Q: What does HSE06 give for Lu on Hf's site next to Si on Hf's site in monoclinic HfO2 [P21/c] (charge 0, spin 1/2, about C1 symmetry, nucleus: Lu with 7 O at 2.13 to 2.85 Å, part of the defect, 4.64 Å from the atom with the most spin) (remark: a lower, rearranged state exists; the isotropic part lacks core polarization)?
A: The principal ¹⁷⁵Lu hyperfine value (smallest in size) is 4.46 MHz, the principal ¹⁷⁵Lu hyperfine value (middle in size) is 4.69 MHz and the principal ¹⁷⁵Lu hyperfine value (largest in size) is 13.3 MHz.